HoVO3 [P21/c] by r2SCAN+U -> net magnetic moment excluding 4f moments 0.00 μB per formula unit